Simulation summary

formula & space group & case & functional & density of states within about 0.4 eV of the Fermi level [states/eV per atom] \\
\hline
delta′-Ti2N & I41/amd & W substituting for Ti, 1 in 20 & PBEsol & 0.494 \\